First-principles data

## bare (110) face of NiAl, surface Ni atom (bonded to 6 Al and 4 Ni, and to F of the adsorbate; 0.2 Å below the adsorbate-free surface's top heavy atom; one of 2 alike) beside reacted SF4 (split into S (on Al and Ni), 2 × F (on Al and Ni) and 2 × F (on Al)), surface coverage 1.08 nm⁻²
r²SCAN on r²SCAN+rVV10 geometries results
remark: other products may be lower
Bader charge of Ni (ground state): -1.31 e
Bader charge of Ni (with the core hole, counting its charge): -0.60 e
range of the initial-state Ni 2p3/2 shifts over the like atoms (highest less lowest): 0.14 eV

## clean NiSi(010) (Pnma setting, b the shortest axis), surface Ni atom (bonded to 4 Si, and to C of the adsorbate; 0.1 Å above the adsorbate-free surface's top heavy atom) beside intact adsorbed Co(CO)3(NO), surface coverage 0.89 nm⁻²
r²SCAN on r²SCAN+rVV10 geometries results
remark: the thin slab distorts; the surface is metastable, as it has a lower form; partly dissociated, with a bond stretched by over 18%; a bond of the surface opens
Bader charge of Ni (ground state): -0.29 e
Bader charge of Ni (with the core hole, counting its charge): 0.04 e